DFT results

compound; system; functional; remark; result
hydroxylated wurtzite ZnO(10-10), with 3.0 terminal OH, 3.0 bridging OH and 3.0 H2O per nm²; etch step *Zn + *OH + HBr(g) → *Zn-Br + H2O(g) (HBr turning OH into H2O), 1.34 nm² cell; r²SCAN+rVV10; -; outward dipole difference per cell, μ_final − μ_initial, between the surfaces after and before the step, with any gaseous product desorbed -0.26 e Å
H-covered AlN(000-1); "reaction AlCl3(g) + H* → AlCl2* + HCl(g) (exchange with a surface group; the molecule's Cl atom bonds to the surface group's H atom, and the rest of the molecule stays on the surface) at a surface N atom, H on three top atoms in four, 1.00 nm² cell"; r²SCAN+rVV10; -; shift in the cell's dipole toward the vacuum after the step and purge of any gaseous product, referenced to the pre-step surface -0.88 e Å
Ge(100)-(2×1) saturated with coadsorbed OH and H (one of each per dimer, OH in a same-side arrangement along the row); etch step (*Ge)2(*GeH)Ge(OH) + HBr(g) → (*Ge)2(*GeH)GeBr + H2O(g) (HBr replacing OH), Ge centre, initial d(Ge–O) = 1.80 Å, d(Ge–Ge) = 2.44, 2.45, 2.52 Å, breaking the bond initially 1.80 Å long, 1.28 nm² cell; r²SCAN+rVV10; the saddle covers only a later part of the step; "Δμ⊥ per cell (initial surface → TS, outward positive) -0.04 e Å; partial atomic charge (Hirshfeld) of the reacting Ge in the transition structure 0.16 e; partial atomic charge (Hirshfeld) of the reacting O in the transition structure -0.22 e; partial atomic charge (Hirshfeld) of the reacting Br in the transition structure -0.18 e; partial atomic charge (Hirshfeld) of the reacting H in the transition structure 0.14 e"
hydroxylated bixbyite In2O3(111), with 3.4 bridging OH per nm²; etch step *In + *OH + HBr(g) → *In-Br + H2O(g) (HBr turning OH into H2O), 1.78 nm² cell; r²SCAN+rVV10; -; outward dipole difference per cell, μ_final − μ_initial, between the surfaces after and before the step, with any gaseous product desorbed -0.28 e Å
hydroxylated α-Al2O3(0001) surface bearing 15.3 bridging OH per nm²; reaction O-H* + Zr(MeCp)2Me(OMe) → O-Zr(MeCp)2(OMe)* + CH4 (first ligand exchange), in-plane supercell area of 1.37 nm²; r²SCAN+rVV10; -; shift in the cell's dipole toward the vacuum after the step and purge of any gaseous product, referenced to the pre-step surface -0.52 e Å
amorphous Si3N4 with 4.3 NH2 and 4.3 NH per nm²; etch step (*N)2(*NH)Si(NH2) + HF(g) → (*N)(*NH)SiF(NH2) + *NH (HF breaking the Si-N back bond (to *N), with a neighbouring group of the surface as the proton's relay), at the Si that starts bonded to N at 1.71, N at 1.71, N at 1.81 and N at 1.85 Å, whose 1.85 Å bond breaks, 1.16 nm² cell; r²SCAN+rVV10; "its edge-sharing tetrahedra may be unusually reactive; one patch of a glass that a learned potential made; one site of one small amorphous model; the surface is metastable, as it has a lower form"; dipole change Δμ per cell along the outward surface normal (adsorbed-product state minus starting surface) -0.17 e Å
monoclinic ZrO2(001) surface bearing 7.5 bridging OH groups per nm²; etch step *Zr + *OH + HCl(g) + H2O(g) → *Zr-Cl + H2O(g) + H2O(g) (HCl turning OH into H2O, with H2O as the proton's relay), simulation cell of 1.07 nm²; r²SCAN+rVV10; -; outward dipole difference per cell, μ_final − μ_initial, between the surfaces after and before the step, with any gaseous product desorbed -0.30 e Å
amorphous Si2N2O surface with 1.7 NH2/nm², 3.4 OH/nm² and 3.4 NH/nm²; etch step (*N)(*O)2Si(NH2) + HF(g) → (*N)(*O)SiF(NH2) + *OH (HF breaking the Si-O back bond, with a neighbouring group of the surface as the proton's relay), Si center, neighbors before reaction O (1.63 Å), O (1.64 Å), N (1.71 Å) and N (1.72 Å), scission of the 1.63 Å bond, 1.18 nm² cell; r²SCAN+rVV10; "its edge-sharing tetrahedra may be unusually reactive; one patch of a glass that a learned potential made; one site of one small amorphous model; the surface is metastable, as it has a lower form"; dipole change Δμ per cell along the outward surface normal (adsorbed-product state minus starting surface) 0.01 e Å
(2×1)-reconstructed Si0.5Ge0.5(100) surface with each dimer atom terminated by one fluorine atom; "etch step (*Ge)(*Si)GeF2 + F2(g) → (*Si)GeF3 + *GeF (F2 breaking the Ge-Ge back bond; once the site has reacted with 1 F2), reacting Ge with initial Ge–F 1.72, 1.78 Å, Ge–Si 2.40 Å and Ge–Ge 2.43 Å, 2.43 Å bond cleaved, 1.22 nm² supercell"; r²SCAN+rVV10; one random arrangement of the alloy; outward dipole difference per cell, μ_final − μ_initial, between the surfaces after and before the step, with any gaseous product desorbed -0.11 e Å
slab of Si(111) in which every first-layer atom is bonded to one OH; etch step (*Si)3Si(OH) + H2O(g) + H2O(g) → (*Si)2Si(OH)2 + *SiH + H2O(g) (H2O breaking the Si-Si back bond, with a second H2O as the proton's relay), simulation cell of 1.15 nm²; r²SCAN+rVV10; the saddle covers only a later part of the step; Δμ⊥ per cell (initial surface → TS, outward positive) 0.00 e Å